{"formula": "Ti-doped t-ZrO₂ (P42/nmc, 6.25% Ti on cation sites)", "case": "in-plane cell vectors of the polar phase's (001) plane scaled by -3% biaxial strain, own orientation of lowest energy, one special quasi-random Zr₃₀Ti₂O₆₄ cell", "xc": "r2SCAN+rVV10", "remark": "this method missed its lab check", "mean static permittivity (at fixed strain)": 40.9, "static permittivity normal to the film (at fixed strain, with its fourfold axis along the film's normal)": 18.4, "lowest principal static permittivity (at fixed strain)": 18.3, "middle principal static permittivity (at fixed strain)": 48.4, "highest principal static permittivity (at fixed strain)": 56.1}
{"formula": "P21/c Hf₀.₅Zr₀.₅O₂ with 3.12% of the cations replaced by Sr, charge-balanced by O vacancies at 1.56% site concentration", "case": "in-plane cell vectors of the polar phase's (111) plane scaled by 0% biaxial strain, own orientation of lowest energy, one special quasi-random Zr₁₆Hf₁₅SrO₆₃ cell", "xc": "r2SCAN+rVV10", "remark": "not checked against measurements; the monoclinic phase is strongly distorted", "mean static permittivity (at fixed strain)": 31.5, "static permittivity normal to the film (at fixed strain, with its long axis at about 55° to the film's normal, its twofold axis at about 55° to the film's normal and the normal within its acute angle)": 25.3, "mean optical permittivity": 4.67, "lowest principal static permittivity (at fixed strain)": 17.0, "middle principal static permittivity (at fixed strain)": 24.4, "highest principal static permittivity (at fixed strain)": 52.9}
{"formula": "P21/c Hf₀.₅Zr₀.₅O₂ with 3.12% of the cations replaced by Ba, charge-balanced by O vacancies at 1.56% site concentration", "case": "in-plane cell vectors of the polar phase's (111) plane scaled by +2% biaxial strain, own orientation of lowest energy, one special quasi-random Zr₁₆Hf₁₅BaO₆₃ cell", "xc": "PBEsol", "remark": "not checked against measurements", "mean static permittivity (at fixed strain)": 20.9, "static permittivity normal to the film (at fixed strain, with its long axis at about 55° to the film's normal, its twofold axis at about 55° to the film's normal and the normal within its obtuse angle)": 21.9, "mean optical permittivity": 5.28, "lowest principal static permittivity (at fixed strain)": 17.4, "middle principal static permittivity (at fixed strain)": 22.3, "highest principal static permittivity (at fixed strain)": 22.9}
{"formula": "P42/nmc-phase HfO₂ with 75% Zr on the cation sublattice, dopants filling neighbouring cation planes one by one, the planes normal to the c axis of the polar phase", "case": "σ = 0, Zr₂₄Hf₈O₆₄ supercell", "xc": "PBEsol", "remark": "the same calculation in r2SCAN+rVV10 missed its lab check", "mean static permittivity (at fixed strain)": 57.0, "lowest principal static permittivity (at fixed strain)": 19.2, "middle principal static permittivity (at fixed strain)": 74.4, "highest principal static permittivity (at fixed strain)": 77.4}